| Formula | Symmetry | Method | Calculated band-gap energy [eV] |
|---|---|---|---|
| triclinic Au₇Pd₄ | #2 | OFR2 | 0.00 |